Relaxed structures from a DFT study of Ir on Si's site at the Lomer edge dislocation in Si (Fd-3m)

They can include metastable forms and reference structures, such as a clean host or a free molecule. Learned potentials proposed many of the starting structures, and made any amorphous part.

The defect in the dipole's cell (IrSi559, charge +1), relaxed in r2SCAN:
560
Lattice="19.118 -19.3038 -1.9265 19.1181 19.3038 1.9234 0 0 15.3992" pbc="T T T"
Si 19.2 -17.252 -0.004
Si 21.215 -15.866 -0.003
Si 17.386 -15.846 -0.004
Si 15.893 -11.688 -0.003
Si 19.635 -11.733 0.004
Si 23.47 -11.731 0
Si 12.125 -11.569 -0.003
Si 25.448 -10.367 0
Si 10.196 -10.299 -0.001
Si 14.049 -10.3 -0.001
Si 17.781 -10.322 -0.001
Si 21.554 -10.34 0.002
Si 8.269 -6.474 0.001
Si 12.108 -6.474 0
Si 15.818 -6.31 -0.001
Si 19.523 -6.193 -0.001
Si 23.39 -6.166 -0.001
Si 27.34 -6.041 0.002
Si 31.265 -6.022 -0.008
Si 10.19 -5.236 0.001
Si 6.488 -5.021 0.001
Si 13.893 -5.021 0
Si 17.573 -4.812 -0.001
Si 21.389 -4.805 -0.001
Si 25.28 -4.742 -0.001
Si 33.318 -4.705 -0.026
Si 29.292 -4.579 -0.005
Si 9 -1.241 0
Si 11.381 -1.241 0.001
Si 5.413 -0.762 -0.001
Si 14.969 -0.761 -0.001
Si 1.543 -0.704 -0.004
Si 18.841 -0.707 -0.001
Si 22.717 -0.67 -0.002
Si 35.902 -0.662 -0.014
Si 26.661 -0.555 -0.005
Si 18.845 -18.592 1.923
Si 17.581 -14.493 1.922
Si 21.396 -14.497 1.922
Si 19.531 -13.109 1.922
Si 23.395 -13.135 1.922
Si 15.824 -13 1.923
Si 10.191 -9.019 1.925
Si 14.045 -9.015 1.924
Si 17.778 -8.984 1.923
Si 21.552 -8.948 1.924
Si 25.446 -8.934 1.925
Si 29.312 -8.919 1.922
Si 8.261 -7.75 1.925
Si 12.123 -7.749 1.925
Si 15.889 -7.623 1.924
Si 19.623 -7.561 1.923
Si 23.468 -7.565 1.925
Si 27.369 -7.483 1.926
Si 10.189 -3.991 1.925
Si 6.582 -3.72 1.925
Si 13.796 -3.719 1.924
Si 17.379 -3.456 1.923
Si 21.209 -3.434 1.923
Si 25.159 -3.343 1.923
Si 33.457 -3.333 1.915
Si 29.31 -3.113 1.916
Si 8.503 -2.474 1.925
Si 11.877 -2.474 1.926
Si 4.985 -2.094 1.924
Si 15.395 -2.093 1.924
Si 19.195 -2.05 1.925
Si 23.055 -2.021 1.924
Si 35.563 -2.011 1.915
Si 27.057 -1.899 1.922
Si 31.564 -1.889 1.892
Si 7.94 1.899 1.925
Si 12.445 1.9 1.925
Si 3.941 2.024 1.924
Si 16.445 2.024 1.925
Si 20.305 2.052 1.925
Si 24.105 2.09 1.924
Si 34.519 2.087 1.91
Si 27.628 2.465 1.917
Si 31.005 2.462 1.921
Si 10.193 3.117 1.925
Si 6.045 3.347 1.924
Si 14.341 3.347 1.925
Si 18.291 3.438 1.926
Si 22.123 3.456 1.926
Si 25.709 3.712 1.923
Si 32.923 3.713 1.918
Si 29.317 3.98 1.919
Si 8.259 7.489 1.925
Si 12.131 7.49 1.925
Si 16.036 7.576 1.924
Si 19.878 7.564 1.925
Si 23.615 7.615 1.921
Si 27.387 7.728 1.916
Si 10.194 8.933 1.925
Si 14.056 8.943 1.923
Si 17.955 8.962 1.925
Si 21.727 8.982 1.923
Si 25.464 8.999 1.92
Si 23.68 12.993 1.925
Si 19.971 13.117 1.922
Si 16.097 13.162 1.911
Si 18.106 14.511 1.916
Si 21.926 14.491 1.923
Si 19.2 -17.252 3.849
Si 21.215 -15.866 3.847
Si 17.386 -15.846 3.849
Si 15.892 -11.687 3.848
Si 19.633 -11.734 3.841
Si 23.469 -11.733 3.846
Si 25.446 -10.37 3.847
Si 14.048 -10.299 3.85
Si 17.78 -10.322 3.847
Si 21.553 -10.342 3.844
Si 8.27 -6.474 3.849
Si 12.109 -6.473 3.849
Si 15.819 -6.309 3.848
Si 19.525 -6.192 3.847
Si 23.394 -6.163 3.849
Si 27.349 -6.033 3.848
Si 31.271 -6.028 3.848
Si 10.19 -5.236 3.85
Si 6.488 -5.021 3.85
Si 13.893 -5.02 3.849
Si 17.575 -4.812 3.848
Si 21.392 -4.805 3.848
Si 25.286 -4.738 3.849
Si 33.329 -4.728 3.847
Si 29.311 -4.566 3.848
Si 8.999 -1.241 3.849
Si 5.411 -0.762 3.849
Si 14.969 -0.761 3.849
Si 1.541 -0.707 3.849
Si 18.841 -0.708 3.849
Si 22.718 -0.669 3.849
Si 35.902 -0.667 3.846
Si 26.664 -0.552 3.848
Si 31.96 -0.551 3.847
Si 7.544 0.55 3.849
Si 12.838 0.55 3.85
Si 3.602 0.672 3.849
Si 24.533 0.76 3.85
Si 34.091 0.766 3.846
Si 28.123 1.237 3.847
Si 30.504 1.235 3.847
Si 10.194 4.578 3.849
Si 6.171 4.744 3.849
Si 25.61 5.012 3.848
Si 33.018 5.011 3.846
Si 29.316 5.223 3.847
Si 8.232 6.041 3.849
Si 12.155 6.043 3.85
Si 16.108 6.174 3.85
Si 23.685 6.304 3.849
Si 27.397 6.461 3.848
Si 31.235 6.462 3.848
Si 21.722 10.32 3.849
Si 25.46 10.282 3.848
Si 14.055 10.381 3.847
Si 17.949 10.36 3.845
Si 19.877 11.747 3.847
Si 23.616 11.676 3.848
Si 12.129 11.833 3.845
Si 16.03 11.754 3.841
Si 22.118 15.848 3.848
Si 18.289 15.876 3.845
Si 20.306 17.257 3.845
Si 12.125 -11.568 3.85
Si 11.38 -1.241 3.85
Si 16.781 0.671 3.85
Si 20.659 0.71 3.85
Si 14.216 4.746 3.85
Si 18.108 4.81 3.85
Si 21.925 4.813 3.851
Si 19.975 6.197 3.851
Si 18.848 -18.589 5.777
Si 17.601 -14.471 5.758
Si 21.403 -14.493 5.77
Si 19.544 -13.096 5.764
Si 23.399 -13.133 5.771
Si 15.827 -13.001 5.774
Si 10.191 -9.017 5.774
Si 14.046 -9.013 5.773
Si 17.779 -8.985 5.772
Si 21.549 -8.953 5.77
Si 25.445 -8.936 5.769
Si 29.311 -8.919 5.773
Si 8.261 -7.748 5.775
Si 12.124 -7.748 5.774
Si 15.891 -7.622 5.773
Si 19.624 -7.561 5.772
Si 23.466 -7.569 5.771
Si 27.368 -7.485 5.769
Si 10.189 -3.991 5.774
Si 6.582 -3.72 5.775
Si 13.796 -3.719 5.774
Si 17.379 -3.456 5.772
Si 21.208 -3.434 5.773
Si 25.16 -3.343 5.773
Si 33.457 -3.333 5.78
Si 29.31 -3.114 5.781
Si 8.503 -2.474 5.774
Si 11.877 -2.474 5.775
Si 4.985 -2.094 5.775
Si 15.395 -2.093 5.774
Si 19.194 -2.05 5.775
Si 23.055 -2.021 5.774
Si 35.563 -2.011 5.777
Si 27.057 -1.898 5.776
Si 31.564 -1.889 5.803
Si 7.94 1.899 5.774
Si 12.445 1.9 5.774
Si 3.941 2.024 5.774
Si 16.445 2.024 5.775
Si 20.304 2.052 5.774
Si 24.105 2.091 5.775
Si 34.519 2.087 5.781
Si 27.627 2.465 5.777
Si 31.005 2.462 5.772
Si 10.193 3.117 5.774
Si 6.045 3.347 5.774
Si 14.341 3.347 5.775
Si 18.291 3.438 5.775
Si 22.122 3.456 5.775
Si 25.708 3.713 5.775
Si 32.923 3.713 5.774
Si 29.318 3.98 5.776
Si 8.259 7.489 5.774
Si 12.131 7.492 5.774
Si 16.035 7.578 5.774
Si 19.874 7.569 5.775
Si 23.613 7.616 5.776
Si 27.386 7.728 5.779
Si 10.195 8.935 5.774
Si 14.056 8.946 5.774
Si 17.95 8.97 5.774
Si 21.725 8.984 5.775
Si 25.463 8.998 5.776
Si 29.313 9.004 5.774
Si 23.68 12.993 5.772
Si 16.105 13.149 5.774
Si 19.973 13.115 5.773
Si 18.108 14.507 5.773
Si 21.926 14.491 5.772
Si 19.219 -17.239 7.696
Si 21.23 -15.861 7.696
Si 17.426 -15.81 7.682
Si 15.895 -11.685 7.697
Si 19.633 -11.735 7.695
Si 23.47 -11.731 7.696
Si 12.127 -11.564 7.699
Si 25.447 -10.368 7.696
Si 10.196 -10.297 7.7
Si 14.051 -10.297 7.698
Si 17.782 -10.321 7.697
Si 21.553 -10.342 7.696
Si 8.269 -6.473 7.699
Si 12.109 -6.474 7.699
Si 15.818 -6.31 7.698
Si 19.523 -6.194 7.697
Si 23.389 -6.168 7.696
Si 27.339 -6.044 7.693
Si 31.265 -6.022 7.703
Si 10.19 -5.236 7.7
Si 6.488 -5.021 7.7
Si 13.893 -5.021 7.699
Si 17.573 -4.813 7.698
Si 21.389 -4.806 7.697
Si 25.28 -4.743 7.697
Si 33.317 -4.704 7.721
Si 29.29 -4.58 7.701
Si 9 -1.241 7.699
Si 11.38 -1.241 7.7
Si 5.413 -0.762 7.699
Si 14.969 -0.761 7.698
Si 1.543 -0.705 7.701
Si 18.84 -0.708 7.699
Si 22.716 -0.669 7.699
Si 35.902 -0.662 7.706
Si 26.66 -0.555 7.702
Si 12.838 0.55 7.699
Si 7.546 0.55 7.699
Si 3.605 0.673 7.7
Si 16.781 0.671 7.7
Si 20.657 0.709 7.699
Si 24.532 0.759 7.699
Si 34.093 0.773 7.724
Si 28.124 1.232 7.703
Si 30.504 1.232 7.698
Si 10.196 4.579 7.699
Si 6.175 4.746 7.697
Si 14.217 4.746 7.699
Si 18.109 4.81 7.7
Si 21.927 4.812 7.7
Si 25.615 5.006 7.705
Si 33.019 5.01 7.701
Si 29.328 5.206 7.713
Si 8.234 6.042 7.698
Si 12.156 6.043 7.699
Si 16.109 6.174 7.699
Si 19.977 6.197 7.699
Si 23.689 6.301 7.701
Si 27.407 6.449 7.706
Si 31.237 6.461 7.7
Si 21.721 10.322 7.699
Si 25.456 10.288 7.698
Si 14.055 10.381 7.701
Si 17.948 10.361 7.703
Si 19.876 11.748 7.7
Si 23.613 11.68 7.698
Si 12.128 11.833 7.703
Si 16.029 11.755 7.706
Si 22.118 15.847 7.699
Si 18.289 15.876 7.701
Si 20.306 17.256 7.699
Si 31.957 -0.555 7.775
Si 18.881 -18.581 9.623
Si 17.598 -14.474 9.622
Si 21.404 -14.492 9.622
Si 19.542 -13.098 9.622
Si 23.401 -13.132 9.622
Si 15.829 -12.998 9.622
Si 10.191 -9.017 9.624
Si 14.047 -9.014 9.623
Si 17.779 -8.985 9.622
Si 21.549 -8.953 9.622
Si 25.444 -8.935 9.621
Si 29.31 -8.922 9.622
Si 8.261 -7.748 9.625
Si 12.125 -7.748 9.625
Si 15.891 -7.622 9.624
Si 19.624 -7.561 9.622
Si 23.465 -7.568 9.622
Si 27.367 -7.486 9.621
Si 10.189 -3.991 9.624
Si 6.583 -3.72 9.624
Si 13.796 -3.721 9.623
Si 17.376 -3.457 9.622
Si 21.201 -3.436 9.622
Si 25.143 -3.348 9.622
Si 29.273 -3.121 9.618
Si 8.503 -2.474 9.624
Si 11.877 -2.474 9.624
Si 4.987 -2.093 9.625
Si 15.393 -2.093 9.624
Si 19.19 -2.051 9.624
Si 23.046 -2.024 9.623
Si 35.559 -1.995 9.643
Si 27.038 -1.914 9.624
Si 7.946 1.9 9.623
Si 12.446 1.9 9.624
Si 3.952 2.027 9.623
Si 16.446 2.024 9.624
Si 20.307 2.052 9.624
Si 24.108 2.088 9.625
Si 34.587 2.135 9.617
Si 27.641 2.447 9.642
Si 31.034 2.423 9.635
Si 10.195 3.117 9.623
Si 6.052 3.349 9.623
Si 14.342 3.347 9.624
Si 18.292 3.438 9.625
Si 22.125 3.455 9.625
Si 25.721 3.702 9.629
Si 32.936 3.704 9.626
Si 29.341 3.952 9.642
Si 8.259 7.488 9.623
Si 12.131 7.49 9.624
Si 16.035 7.576 9.624
Si 19.877 7.564 9.624
Si 23.613 7.617 9.624
Si 27.384 7.733 9.624
Si 10.193 8.933 9.624
Si 14.056 8.943 9.624
Si 17.954 8.962 9.624
Si 21.725 8.984 9.624
Si 25.461 9.003 9.623
Si 23.679 12.994 9.623
Si 19.97 13.118 9.626
Si 16.096 13.162 9.636
Si 18.105 14.512 9.631
Si 21.925 14.492 9.624
Si 33.431 -3.289 9.664
Si 31.481 -1.856 9.781
Si 19.22 -17.239 11.548
Si 21.23 -15.861 11.548
Si 15.895 -11.685 11.547
Si 19.634 -11.735 11.549
Si 23.47 -11.731 11.548
Si 12.127 -11.564 11.548
Si 25.447 -10.367 11.548
Si 10.196 -10.297 11.549
Si 14.051 -10.297 11.549
Si 17.783 -10.321 11.548
Si 21.553 -10.342 11.549
Si 8.27 -6.473 11.549
Si 12.109 -6.474 11.549
Si 15.818 -6.31 11.548
Si 19.522 -6.194 11.547
Si 23.387 -6.168 11.547
Si 27.337 -6.044 11.547
Si 31.261 -6.022 11.547
Si 10.191 -5.236 11.55
Si 6.488 -5.02 11.55
Si 13.893 -5.02 11.549
Si 17.572 -4.812 11.549
Si 21.387 -4.806 11.548
Si 25.277 -4.743 11.548
Si 33.333 -4.736 11.547
Si 29.28 -4.575 11.548
Si 9.004 -1.242 11.549
Si 11.383 -1.242 11.55
Si 5.423 -0.762 11.549
Si 14.968 -0.761 11.549
Si 1.564 -0.7 11.549
Si 18.838 -0.708 11.548
Si 22.712 -0.672 11.548
Si 26.649 -0.563 11.547
Si 35.925 -0.615 11.546
Ir 32.138 -0.522 11.548
Si 7.552 0.551 11.549
Si 12.838 0.55 11.549
Si 3.621 0.675 11.549
Si 16.78 0.671 11.55
Si 20.656 0.708 11.549
Si 24.53 0.752 11.548
Si 34.143 0.856 11.546
Si 30.577 1.105 11.546
Si 28.158 1.184 11.546
Si 10.196 4.578 11.549
Si 6.176 4.746 11.548
Si 14.217 4.745 11.549
Si 18.11 4.809 11.549
Si 21.928 4.811 11.549
Si 25.612 5.009 11.548
Si 33.021 5.013 11.546
Si 29.325 5.22 11.547
Si 8.235 6.041 11.549
Si 12.156 6.042 11.549
Si 16.11 6.172 11.549
Si 19.978 6.196 11.549
Si 23.688 6.303 11.549
Si 27.402 6.457 11.547
Si 31.241 6.466 11.547
Si 21.722 10.322 11.549
Si 25.456 10.288 11.547
Si 14.054 10.379 11.549
Si 17.953 10.354 11.548
Si 16.035 11.743 11.549
Si 19.877 11.746 11.549
Si 23.614 11.68 11.548
Si 22.119 15.849 11.548
Si 17.427 -15.809 11.562
Si 12.125 11.83 11.552
Si 18.283 15.887 11.554
Si 20.308 17.259 11.551
Si 31.48 -1.857 13.314
Si 33.432 -3.289 13.43
Si 35.559 -1.995 13.449
Si 18.848 -18.588 13.468
Si 17.603 -14.47 13.486
Si 21.404 -14.492 13.474
Si 19.545 -13.095 13.481
Si 23.4 -13.132 13.474
Si 15.828 -13.001 13.471
Si 10.191 -9.017 13.474
Si 14.046 -9.014 13.474
Si 17.779 -8.985 13.473
Si 21.549 -8.953 13.474
Si 25.445 -8.935 13.474
Si 29.31 -8.921 13.472
Si 8.261 -7.748 13.475
Si 12.124 -7.748 13.475
Si 15.891 -7.623 13.474
Si 19.623 -7.561 13.474
Si 23.465 -7.568 13.474
Si 27.368 -7.485 13.474
Si 10.189 -3.991 13.475
Si 6.583 -3.72 13.475
Si 13.796 -3.721 13.474
Si 17.375 -3.456 13.473
Si 21.201 -3.436 13.473
Si 25.143 -3.347 13.472
Si 29.273 -3.12 13.476
Si 8.503 -2.474 13.474
Si 11.877 -2.474 13.475
Si 4.987 -2.093 13.473
Si 15.393 -2.093 13.474
Si 19.19 -2.05 13.474
Si 23.045 -2.024 13.474
Si 27.037 -1.912 13.472
Si 7.946 1.9 13.474
Si 12.447 1.9 13.474
Si 3.952 2.027 13.474
Si 16.447 2.024 13.474
Si 20.308 2.051 13.473
Si 24.11 2.087 13.472
Si 34.588 2.136 13.475
Si 27.641 2.445 13.451
Si 31.034 2.422 13.456
Si 10.195 3.117 13.474
Si 6.053 3.349 13.474
Si 14.343 3.347 13.475
Si 18.294 3.437 13.475
Si 22.127 3.455 13.474
Si 25.722 3.702 13.467
Si 32.935 3.704 13.465
Si 29.341 3.951 13.452
Si 8.259 7.488 13.474
Si 12.131 7.49 13.474
Si 16.036 7.576 13.474
Si 19.878 7.564 13.474
Si 23.613 7.617 13.473
Si 27.383 7.733 13.471
Si 10.193 8.932 13.474
Si 14.056 8.943 13.474
Si 17.954 8.962 13.474
Si 21.725 8.984 13.473
Si 25.461 9.003 13.473
Si 23.68 12.995 13.473
Si 16.107 13.145 13.473
Si 19.973 13.116 13.473
Si 18.108 14.508 13.473
Si 21.927 14.492 13.473
Si 31.957 -0.555 15.318
Si 7.546 0.55 15.399
Si 12.838 0.55 15.399
Si 3.605 0.673 15.398
Si 16.781 0.671 15.4
Si 20.659 0.71 15.399
Si 24.533 0.758 15.399
Si 34.094 0.773 15.367
Si 28.125 1.231 15.391
Si 30.505 1.233 15.395
Si 10.196 4.578 15.399
Si 6.175 4.746 15.399
Si 14.217 4.745 15.399
Si 18.11 4.809 15.399
Si 21.929 4.811 15.398
Si 25.616 5.005 15.391
Si 33.02 5.01 15.389
Si 29.328 5.205 15.38
Si 8.234 6.041 15.4
Si 12.156 6.042 15.399
Si 16.11 6.172 15.399
Si 19.979 6.195 15.399
Si 23.69 6.301 15.395
Si 27.408 6.45 15.39
Si 31.237 6.461 15.394
Si 21.722 10.321 15.398
Si 25.456 10.288 15.397
Si 14.054 10.379 15.398
Si 17.953 10.354 15.399
Si 16.035 11.743 15.397
Si 19.877 11.746 15.397
Si 23.613 11.681 15.398
Si 12.125 11.83 15.396
Si 22.119 15.848 15.398
Si 18.283 15.887 15.392
Si 20.308 17.258 15.393
